DFT results

compound & system & theory & remark & energy change on moving the solute from a substitutional site in bulk Mo to the most stable segregation site [eV] \\
\hline
Hf at the Σ17 (530)[001] symmetric tilt grain boundary in bcc Mo & one solute atom per 0.87 nm² & GGA-PBEsol & the same calculation in r2SCAN missed its lab check & -0.46 \\